DFT results

* Ir2SnGeSe8 (P-1): HSE06+D3(BJ) ΔHf -0.3 eV atom⁻¹
* BaCaZnBi2 (Cmc21): PET-OMat-S (machine-learned potential) ΔHf -0.7 eV atom⁻¹
* AuVTi2 (P4/mmm): HSE06 (remark: doubtful: it includes the strain energy of another functional's geometry) ΔHf -0.2 eV atom⁻¹
* Fe2P-type palladium silicide: HSE06 ΔHf -0.9 eV atom⁻¹ [expt.: formation enthalpy = -240.2 kJ/mol]
* Hf2NbN2 (R3m): PET-MAD-S 1.6 (machine-learned potential) ΔHf -1.3 eV atom⁻¹
* Ga2Rh4Ba2AsP (Amm2): r²SCAN-L ΔHf -0.9 eV atom⁻¹
* InIr3V2 (P4/mmm): GGA-PBEsol ΔHf -0.4 eV atom⁻¹
* Mo2Ta (Cmcm): SCAN (remark: doubtful: it includes the strain energy of another functional's geometry) ΔHf -0.1 eV atom⁻¹